{"formula": "CdZnS2", "sg": "P3m1", "case": "-1% uniaxial strain along [0001]", "xc": "DFT-PBEsol", "orientationally averaged effective hole mass (harmonic average) [m₀]": 0.424, "E(ε) − E(0) [meV atom⁻¹]": 0.719, "stress along the uniaxial loading direction (positive for tension) [GPa]": -0.973}
{"formula": "CdCuGa4O8", "sg": "F-43m", "xc": "DFT-PBEsol", "cell volume per atom [Å^3/atom]": 11.0}
{"formula": "MgHf2O5", "sg": "Cmcm", "case": "uniaxially strained by -1.6% along [010]", "xc": "DFT-PBEsol", "E(ε) − E(0) [meV atom⁻¹]": 2.215, "stress along the uniaxial loading direction (positive for tension) [GPa]": -3.285}
{"formula": "AuMnC2O6", "sg": "R-3", "case": "under 10 GPa pressure", "xc": "DFT (LDA)", "ΔV/V [%]": -8.152}
{"formula": "TaHf2NbGe4", "sg": "Pmmm", "case": "+1.2% (001) biaxial strain", "xc": "PET-MAD-S 1.6 (machine-learned potential)", "cell volume per atom [Å^3/atom]": 17.8}
{"formula": "Zn2NBr", "case": "nanosheet, +2% in-plane biaxial strain", "xc": "DFT (LDA)", "lowest optical-branch frequency at the BZ center (negative for an imaginary mode) [cm⁻¹]": 75.50}
{"formula": "WMo3Se8", "sg": "Imm2", "case": "+1.6% biaxial (010) strain at constant perpendicular cell length", "xc": "PBE+D3(BJ)", "theoretical energy band gap [eV]": 0.76}
{"formula": "Lu2CH2", "sg": "I-4m2", "xc": "rSCAN", "electron effective mass m* [m₀]": 1.46}